DFT results

When Si substituting on the Cu site at the (211) twin interface in the θ phase CuAl2 (one solute atom per 0.74 nm²) is calculated with RPBE (remark: not checked against measurements), the change in ideal work of separation per segregant atom, Rice-Wang thermodynamic model, segregant at its most favourable site on either fracture surface (negative if embrittling) is -0.53 eV.
We ran rev-vdW-DF2 on the reaction Mo((CH3)3CN)2* → Mo((CH3)3CN)* + (CH3)3CN* on Mo(111) (remark: this method missed its lab check) and found that its activation energy from the adsorbed reactant is 1.25 eV.